With WC, we obtain for a two-dimensional crystal of ordered W<sub>0.5</sub>Mo<sub>0.5</sub>Se<sub>2</sub> an E<sub>vac</sub> − E<sub>VBM</sub> of 5.2 eV.
Calculations on a two-dimensional crystal of BiSb<sub>3</sub>Te<sub>6</sub> with HSE06@PBE yield an E<sub>vac</sub> − E<sub>VBM</sub> of 5.1 eV.
With DFT (PBE), we obtain for a two-dimensional crystal of In<sub>2</sub>Zn<sub>2</sub>O<sub>5</sub> (at the lattice parameters of Cd<sub>2</sub>In<sub>2</sub>O<sub>5</sub>) an E<sub>vac</sub> − E<sub>VBM</sub> of 7.5 eV.
Calculations on a two-dimensional crystal of ordered InTe<sub>0.25</sub>Se<sub>0.625</sub>S<sub>0.125</sub> with PBE+D3(BJ) yield an E<sub>vac</sub> − E<sub>VBM</sub> of 5.8 eV.
Calculations on a two-dimensional crystal of PtSn<sub>2</sub>SSe<sub>5</sub> (under an in-plane biaxial strain of +4.5%) with PBE0@PBE (remark: doubtful) yield an E<sub>vac</sub> − E<sub>VBM</sub> of 6.9 eV.
With DFT (LDA), we obtain for a two-dimensional crystal of MnCu<sub>2</sub>Br<sub>6</sub> (under an in-plane biaxial strain of +1.5%) an E<sub>vac</sub> − E<sub>VBM</sub> of 6.0 eV.
Calculations on a two-dimensional crystal of ordered Sn<sub>0.5</sub>Ge<sub>0.5</sub>Se<sub>0.25</sub>Te<sub>0.75</sub> (under an in-plane biaxial strain of -0.8%) with DFT (LDA) (remark: doubtful) yield an E<sub>vac</sub> − E<sub>VBM</sub> of 4.1 eV.
Calculations on a two-dimensional crystal of ordered Sn<sub>0.25</sub>Ge<sub>0.75</sub>Se (under an in-plane biaxial strain of +1.6%) with DFT (PBE) (remark: doubtful) yield an E<sub>vac</sub> − E<sub>VBM</sub> of 4.6 eV.
With DFT (PBE), we obtain for a two-dimensional crystal of Re<sub>3</sub>Te<sub>2</sub>Se<sub>2</sub>Br (under an in-plane biaxial strain of +1.5%) an E<sub>vac</sub> − E<sub>VBM</sub> of 6.0 eV.
With DFT (r2SCAN), we obtain for a two-dimensional crystal of ordered InTe<sub>0.5</sub>Se<sub>0.5</sub> (under an in-plane biaxial strain of +0.75%) (remark: doubtful) an E<sub>vac</sub> − E<sub>VBM</sub> of 5.7 eV.
Calculations on a two-dimensional crystal of InSb<sub>3</sub>Se<sub>3</sub>Te<sub>3</sub> with DFT (LDA) (remark: doubtful) yield an E<sub>vac</sub> − E<sub>VBM</sub> of 5.4 eV.
With HSE06@PBE, we obtain for a two-dimensional crystal of MoO<sub>2</sub> (molybdenum(IV) oxide) an E<sub>vac</sub> − E<sub>VBM</sub> of 7.0 eV.
Calculations on a two-dimensional crystal of HfSSe with DFT (PBE) yield an E<sub>vac</sub> − E<sub>VBM</sub> of 6.5 eV.
Calculations on a two-dimensional crystal of TiPbCl<sub>3</sub>I<sub>3</sub> (under an in-plane biaxial strain of +1.6%) with r2SCAN+rVV10 (remark: doubtful) yield an E<sub>vac</sub> − E<sub>VBM</sub> of 6.7 eV.
Calculations on a two-dimensional crystal of Ge<sub>2</sub>MoCrSe<sub>6</sub> with hybrid DFT (HSE06) (remark: not the ground state) yield an E<sub>vac</sub> − E<sub>VBM</sub> of 6.2 eV.
With DFT (PBEsol), we obtain for a two-dimensional crystal of ordered Zn<sub>0.75</sub>Cd<sub>0.25</sub>Br<sub>2</sub> (at the lattice parameters of Zn<sub>3</sub>CoBr<sub>8</sub>) an E<sub>vac</sub> − E<sub>VBM</sub> of 6.8 eV.
Calculations on a sheet of W2S3Se with MS2 (remark: doubtful) yield an E<sub>vac</sub> − E<sub>VBM</sub> of 5.9 eV.
With MS2, we obtain for a two-dimensional crystal of GeSc<sub>2</sub>SeTe<sub>3</sub> (under an in-plane biaxial strain of +1%) (remark: doubtful) an E<sub>vac</sub> − E<sub>VBM</sub> of 4.8 eV.
With hybrid DFT (HSE06), we obtain for a sheet of WS2 (+1% uniaxial strain along a shortest lattice vector) an E<sub>vac</sub> − E<sub>VBM</sub> of 6.1 eV.
Calculations on a sheet of Al2SeS with DFT (r2SCAN) yield an E<sub>vac</sub> − E<sub>VBM</sub> of 6.2 eV.
Calculations on a sheet of BiSb3Se2Te4 (+0.5% uniaxial strain along a shortest lattice vector) with DFT (PBEsol) yield an E<sub>vac</sub> − E<sub>VBM</sub> of 5.1 eV.
Calculations on a sheet of Ga6TeSe2S3 (-0.8% uniaxial strain along a shortest lattice vector) with HSE06@PBE (remark: doubtful) yield an E<sub>vac</sub> − E<sub>VBM</sub> of 6.5 eV.
With DFT (PBE), we obtain for a sheet of BiSbSeTe2 (remark: doubtful) an E<sub>vac</sub> − E<sub>VBM</sub> of 5.3 eV.
With DFT (PBEsol), we obtain for a two-dimensional crystal of Sn<sub>2</sub>SO (remark: doubtful) an E<sub>vac</sub> − E<sub>VBM</sub> of 5.1 eV.
Calculations on a sheet of GeSSe with LAK (remark: doubtful) yield an E<sub>vac</sub> − E<sub>VBM</sub> of 6.4 eV.
Calculations on a two-dimensional crystal of ordered AlTe<sub>0.25</sub>Se<sub>0.5</sub>S<sub>0.25</sub> (under an in-plane biaxial strain of +1.5%) with DFT (PBE) (remark: doubtful) yield an E<sub>vac</sub> − E<sub>VBM</sub> of 5.7 eV.
Calculations on a two-dimensional crystal of GeS (germanium(II) sulfide) with HSE06@PBE yield an E<sub>vac</sub> − E<sub>VBM</sub> of 4.8 eV.
Calculations on a two-dimensional crystal of InS (indium(II) sulfide) (uniaxially strained in-plane by -0.8%, normal to a shortest lattice vector) with DFT (PBE) yield an E<sub>vac</sub> − E<sub>VBM</sub> of 6.4 eV.
Calculations on a two-dimensional crystal of PbP with DFT (PBEsol) yield an E<sub>vac</sub> − E<sub>VBM</sub> of 5.3 eV.
Calculations on a two-dimensional crystal of LiGaBr<sub>4</sub> (lithium tetrabromogallate) with DFT (PBE) yield an E<sub>vac</sub> − E<sub>VBM</sub> of 7.0 eV.
Calculations on a two-dimensional crystal of CdF<sub>2</sub> (cadmium difluoride) (+0.8% uniaxial strain along the shortest lattice vector) with DFT (PBE) yield an E<sub>vac</sub> − E<sub>VBM</sub> of 8.7 eV.
With hybrid DFT (HSE06), we obtain for a two-dimensional crystal of ZrSSe (under an in-plane biaxial strain of +1%) (remark: doubtful) an E<sub>vac</sub> − E<sub>VBM</sub> of 6.3 eV.